Calculated properties

Calculations on SiNBr in Pca2$_1$ with HSE06 hybrid DFT yield a calculated min. direct gap of 5.75 eV.
With GGA-PBE, we obtain for K2Ga3 in I4/mmm a ρ$_{calc}$ of 3.32 g/cc, an E$_{hull}$ (compound itself excluded from the hull) of 4 meV per atom and a crystal binding energy relative to isolated atoms of 2.08 eV atom⁻¹.
Calculations on Rb2WNCl5 in I4/mmm with r2SCAN+rVV10 yield a maximum magnetic moment on an individual atom of 0.43 μB, a μ_0M_s of 0.00 T and a lowest energy among non-FM spin configurations, referenced to FM of -31 meV per magnetic atom.
Calculations on Mg2OF2 in P-3m1 with HSE06 hybrid DFT yield a calculated min. direct gap of 7.07 eV.
With r2SCAN+U, we obtain for monoclinic Cs2KMnO4 in No. 11 (metal: K) a reduction potential vs. K of 0.41 V, a theoretical K capacity of the first reduction plateau of 89 mAh/g, an anodic limit vs. K of 2.57 V and a specific capacity for potassium removal in the first oxidation step of 63 mAh/g.
Calculations on the iron hafnium chloride FeHfCl$_6$ in P-31c with r2SCAN+rVV10 yield a ΔH$_f$ of -1.8 eV atom⁻¹.
With r2SCAN meta-GGA, we obtain for the lithium thallium oxide LiTlO$_2$ in P2/m a calculated min. direct gap of 1.01 eV.
Calculations on the hafnium mercury selenide Hf$_6$Hg$_2$Se in P-62m with r2SCAN meta-GGA yield an atomic volume of 21 Å³/atom.
Calculations on Sb2O3 in Pna21 with GGA-PBE yield a total magnetic moment per atom of 0.0 μ_B/atom.
Calculations on CoBe$_2$Al intermetallic in Fm-3m with r2SCAN meta-GGA yield a ΔH$_f$ of -0.1 eV atom⁻¹.
With r2SCAN meta-GGA, we obtain for the lithium gallium silicide Li$_7$GaSi$_2$ in R3m a total magnetic moment per atom of 0.0 μ_B/atom.
With r2SCAN+U, we obtain for tavorite-type Fe(SO4)(OH) in C2/c a ΔH$_f$ of -1.5 eV atom⁻¹.
Calculations on the magnesium copper silicide Mg$_2$Cu$_3$Si in P6$_3$/mmc with GGA-PBE yield a ΔH$_f$ of -0.2 eV atom⁻¹.
Calculations on KNi2AlO6 in P1 with r2SCAN+rVV10 yield a rigidity modulus of 42.2 GPa and a Young's modulus E of 107 GPa.
With HSE06 hybrid DFT, we obtain for the palladium gallium sulfide PdGa$_2$S$_4$ in I4/m a calculated band gap E$_g$ of 2.9 eV.
Calculations on Tl2Hg2PdCl8 in C2/m with r2SCAN+rVV10 yield a ρ$_{calc}$ of 5.87 g/cc, an E$_{hull}$ (compound itself excluded from the hull) of -15 meV per atom and a crystal binding energy relative to isolated atoms of 2.59 eV atom⁻¹.
Calculations on Pd5TlAl2 in P4/mmm with r2SCAN meta-GGA yield an atomic volume of 15 Å³/atom.
Calculations on Cs$_2$MnBr$_2$Cl$_4$ in I4/mmm with r2SCAN+U+rVV10 yield a ΔH$_f$ of -1.6 eV atom⁻¹.
With r2SCAN meta-GGA, we obtain for the lanthanum copper selenide LaCuSe$_2$ in P2$_1$/c a rigidity modulus of 33 GPa and a Young's modulus E of 85 GPa.
Calculations on the sodium manganese fluoride NaMnF$_4$ in C2/c with r2SCAN+U+rVV10 yield a maximum magnetic moment on an individual atom of 3.24 μB, a μ_0M_s of 0.00 T and a lowest energy among non-FM spin configurations, referenced to FM of -1 meV per magnetic atom. In experiments on NaMnF4 (phase not stated), the ordered moment is 3.52 μB (for Mn, 4 K, neutron powder diffraction).
Calculations on the tantalum nickel telluride Ta$_2$NiTe$_3$ in P2$_1$/m with r2SCAN+rVV10 yield an atomic volume of 23 Å³/atom.
Calculations on defect chalcopyrite ZnGa$_2$Te$_4$ with r2SCAN+rVV10 yield a total magnetic moment per atom of 0.0 μ_B/atom.
With r2SCAN+U, we obtain for the barium iron titanium oxide BaFe$_3$Ti$_4$O$_{12}$ in Im-3 an atomic volume of 11 Å³/atom.
Calculations on the titanium silicide TiSi$_2$ in Pnma with GGA-PBE yield a ρ$_{calc}$ of 3.94 g/cc, an E$_{hull}$ (compound itself excluded from the hull) of 81 meV per atom, a crystal binding energy relative to isolated atoms of 5.28 eV atom⁻¹ and a Fermi-level density of states of 0.18 per eV per atom. In experiments on TiSi2 (Fddd), the density is 4.07 g/cm³.
Calculations on W$_2$KrTe$_4$ in P-3m1 with r2SCAN+rVV10 yield a Debye sound velocity of 1.39 km/s, a longitudinal sound velocity along the fastest direction of 3.74 km/s, a speed of the slowest acoustic mode in its slowest direction of 0.82 km/s, an acoustic impedance Z (polycrystal) of 21.1 MRayl and a Cahill's glass limit of the phonon thermal conductivity at 300 K of 0.33 W m⁻¹ K⁻¹.
Calculations on ThOF$_2$ in P2$_1$/m with r2SCAN meta-GGA yield a ρ$_{calc}$ of 7.58 g/cc, an E$_{hull}$ (compound itself excluded from the hull) of 48 meV per atom and a crystal binding energy relative to isolated atoms of 6.94 eV atom⁻¹. As measured, ThOF2 (phase not stated) has a density of 9.1 g/cm³.
With GGA-PBE, we obtain for K2TiTeO6 in R3 a ρ$_{calc}$ of 3.78 g/cc and a crystal binding energy relative to isolated atoms of 4.73 eV atom⁻¹.
Calculations on the lithium nickel zinc germanide LiNi$_4$ZnGe$_2$ in P4/mmm with r2SCAN meta-GGA yield a ΔH$_f$ of -0.3 eV atom⁻¹.
With r2SCAN meta-GGA, we obtain for RbSc(SO$_4$)$_2$ in R-3 an atomic volume of 15 Å³/atom.
Calculations on the strontium titanium vanadium oxide Sr$_2$TiVO$_6$ in P4/mbm with r2SCAN+U yield a ρ$_{calc}$ of 5.23 g/cc and an E$_{hull}$ (compound itself excluded from the hull) of 3 meV per atom.
Calculations on the lead thorium fluoride PbThF$_6$ in P-6m2 with GGA-PBE yield a ΔH$_f$ of -3.4 eV atom⁻¹.
With r2SCAN meta-GGA, we obtain for Zr$_2$HgGe$_2$Te$_2$ in I4/mmm a ρ$_{calc}$ of 7.33 g/cc, an E$_{hull}$ (compound itself excluded from the hull) of 14 meV per atom, a crystal binding energy relative to isolated atoms of 4.20 eV atom⁻¹ and a Fermi-level density of states of 0.22 per eV per atom.